Simulation summary

CaMg6Cu6 in P6/mmm, neutral Ca-on-Mg antisite (12-fold site), 39-atom cell, from the pure elements; HSE (remark: doubtful: it includes the strain energy of another functional's geometry); formation energy E_f: 1.57 eV
CoZn₄Zr in Pmma, no. 51, Va_Co× center, 24-atom cell, from the pure elements; HSE (remark: doubtful: it includes the strain energy of another functional's geometry); formation energy E_f: -0.46 eV
Cd8S6SeTe in R3m, neutral Cd vacancy (site 5 of 8), 48-atom cell, from the pure elements; GGA-PBEsol; formation energy E_f: 3.86 eV
Pb₃S₃SeSn in Cm, no. 8, Va_Pb× center (site 6 of 6), 48-atom cell, from the pure elements; OFR2 (remark: doubtful: it includes the strain energy of another functional's geometry); formation energy E_f: 1.54 eV
CoPtF6 in P-31c, neutral Co vacancy, 48-atom cell, from the pure elements; HSE (remark: doubtful: it includes the strain energy of another functional's geometry); formation energy E_f: 7.85 eV
BaAlGe in P63/mmc, neutral Ba interstitial, 48-atom cell, from the pure elements; r²SCAN+SOC (remark: doubtful: it includes the strain energy of another functional's geometry); formation energy E_f: 1.98 eV
Ba₂LaO₇Ti₂ in I4/mmm, no. 139, Cᵢ× center, 24-atom cell, from the pure elements; r²SCAN; formation energy E_f: 3.50 eV
Fe₆Ga₆Hf in Immm, no. 71, Va_Ga× center (site 2 of 3), 26-atom cell, from the pure elements; r²SCAN; formation energy E_f: 2.53 eV
BiTeU in P4/nmm, no. 129, Va_Te× center, 24-atom cell, from the pure elements; PBEsol+D3(BJ)-ATM (remark: doubtful: it includes the strain energy of another functional's geometry); formation energy E_f: 4.41 eV
HfMo₄Sc in F-43m, no. 216, Hf_Sc× center, 24-atom cell, from the pure elements; HSE (remark: doubtful: it includes the strain energy of another functional's geometry); formation energy E_f: -0.66 eV
Pb2Sn2Se3Te in Pmmm, neutral Te vacancy, 32-atom cell, from the pure elements; r²SCAN-L (remark: doubtful: it includes the strain energy of another functional's geometry); formation energy E_f: 1.86 eV
GaIn₂N₃ in C222₁, no. 20, Va_Ga× center, 24-atom cell, from the pure elements; WC (remark: doubtful: it includes the strain energy of another functional's geometry); formation energy E_f: 7.64 eV
Mn₃Rb₂S₄ in C2/m, no. 12, Va_Mn× center (site 1 of 2), 36-atom cell, from the pure elements; GGA-PBEsol (remark: not the ground state); formation energy E_f: 0.49 eV
B2 TiZn in Pm-3m, neutral Zn vacancy, 32-atom cell, Zn-rich; LDA (remark: doubtful: it includes the strain energy of another functional's geometry); formation energy E_f: 2.20 eV
SrMg6Sn2 in P4/mmm, neutral Sr vacancy, 36-atom cell, from the pure elements; r²SCAN+SOC (remark: doubtful: it includes the strain energy of another functional's geometry); formation energy E_f: 2.90 eV
AlLa₂Rh₃ in R-3m, no. 166, Hᵢ× center, 24-atom cell, from the pure elements; GGA-PBEsol; formation energy E_f: -0.15 eV
Na₂O₂Zn in P2₁/c, no. 14, Va_Na× center (site 2 of 2), 40-atom cell, from the pure elements; GGA-PBEsol; formation energy E_f: 2.86 eV
AgCrS₄Ti in P2/m, no. 10, Cr_Ti× center, 28-atom cell, from the pure elements; r²SCAN+rVV10; formation energy E_f: 2.19 eV
AtCsMnO₆ in P312, no. 149, Cuᵢ× center, 27-atom cell, from the pure elements; r²SCAN; formation energy E_f: 2.01 eV
AgAlSiTe₄ in I-4, no. 82, Teᵢ× center, 35-atom cell, from the pure elements; WC (remark: doubtful: it includes the strain energy of another functional's geometry); formation energy E_f: 1.68 eV
Sc₈Se in P-62m, no. 189, Scᵢ× center, 27-atom cell, Se-rich; MACE-MPA-0 (machine-learned potential); formation energy E_f: 2.64 eV
Ti2Si in P31m, neutral H interstitial, 27-atom cell, Si-rich; r²SCAN-L (remark: doubtful: it includes the strain energy of another functional's geometry); formation energy E_f: -0.46 eV
As₄LaY₃ in Cmmm, no. 65, Laᵢ× center, 32-atom cell, from the pure elements; LDA (remark: doubtful: it includes the strain energy of another functional's geometry); formation energy E_f: 2.04 eV
GaLa₂Ni₂ in Cmmm, no. 65, Va_La× center, 30-atom cell, from the pure elements; MACE-MPA-0 (machine-learned potential); formation energy E_f: 2.96 eV
PdSnU in P6₃/mmc, no. 194, Va_U× center, 36-atom cell, from the pure elements; LDA (remark: doubtful: it includes the strain energy of another functional's geometry); formation energy E_f: 0.91 eV
CsFH₂Na₂ in Immm, no. 71, Va_F× center, 30-atom cell, from the pure elements; BEEF-vdW (remark: doubtful: it includes the strain energy of another functional's geometry); formation energy E_f: 6.38 eV
Ge₃Si in I-42d, no. 122, Va_Si× center, 64-atom cell, Ge-rich; r²SCAN (remark: doubtful); formation energy E_f: 2.76 eV
Al₃Cu₂HfNiSc₂ in Cm, no. 8, Va_Sc× center, 27-atom cell, from the pure elements; r²SCAN; formation energy E_f: 3.35 eV
Pt₆VZr in P4/mmm, no. 123, Va_Pt× center (next to 8 Pt and 4 Zr), 32-atom cell, from the pure elements; GGA-PBEsol; formation energy E_f: 1.93 eV
AsSc₂ in P-62m, no. 189, Va_As× center (site 1 of 2), 27-atom cell, Sc-rich; GGA-PBEsol; formation energy E_f: 1.10 eV
Hg₄SSe₂Te in P1, no. 1, Va_Hg× center (next to 1 S, 1 Se and 2 Te), 32-atom cell, from the pure elements; r²SCAN+D3(BJ)-ATM; formation energy E_f: 1.72 eV
Pt₅Rh₃ in C2, no. 5, Va_Rh× center (next to 8 Pt and 4 Rh), 32-atom cell, Rh-rich; r²SCAN; formation energy E_f: 0.85 eV